First-principles data

[PBE+D3(BJ)] hexagonal W2SSe3 (space group #187): calculated widest gap in the density of states around E_F = 0.550 eV, calculated energy gap between occupied and unoccupied states = 0.550 eV
[PBEsol] rhombohedral ScIn2GaO6 (space group #146), neutral indium vacancy (V_{In}) (site 2 of 2), 40-atom supercell: total spin magnetic moment of the cell = 3 Bohr magnetons, maximum site-projected spin moment = 0.384 Bohr magnetons
[PBEsol] orthorhombic Ni2CuSn (space group #40), (100)-oriented surface, 8.5 Å slab: surface energy per unit area = 1.42 J/m2
[PBE] BP, boron-site germanium (Ge_{B}) in a sheet, 1 of 16 replaced (remark: doubtful): vacuum work function = 4.97 eV
[WC] rock-salt TiN: electronic density of states near the Fermi level (within about 0.2 eV) = 0.406 states/eV per atom, average electron speed at the Fermi level = 7.261 10⁵ m/s
[MACE-MPA-0 (machine-learned potential)] tetragonal Mn3Zn2Al (space group #123), (110)-oriented surface, 3.9 Å slab: surface energy per unit area = 1.63 J/m2
[BLYP] tetragonal Sc3Pb (space group #139), (100)-oriented surface, 4.3 Å slab: surface energy per unit area = 0.92 J/m2
[LDA] wurtzite GaAs (space group #186), (10-10)-oriented surface, 10.3 Å slab: electron affinity χ = 4.12 eV; vs experimental value: GaAs (cubic, F-43m): electron affinity = 4.07 eV